Calculated properties

Q: What does CHGNet 0.3.0+D3(BJ) (machine-learned potential) give for GaAl2PAs2 (No. 156) ((0001) in-plane biaxial strain of +2.25%)?
A: The strain energy is 4.691 meV atom⁻¹ and the mean biaxial stress (tension positive) is 1.176 GPa.

Q: What does MACE-MPA-0 (machine-learned potential) give for SnSi2Ge3 (No. 44)?
A: The lowest optical phonon frequency at Γ (imaginary shown as negative) is 75.78 cm⁻¹.